Simulation summary

Compound  Symmetry  Functional  Bulk modulus B0 [GPa]
tetragonal Ti3Ir2Pt  P4/mmm  PBEsol  235
monoclinic In3Al2AsN2P2  Cm  PET-OMAD-S (machine-learned potential)  91
RbK4CuSb2  R-3m  PBEsol+D4+SOC  18
cubic Rb2SCl6  Fm-3m  PBEsol  14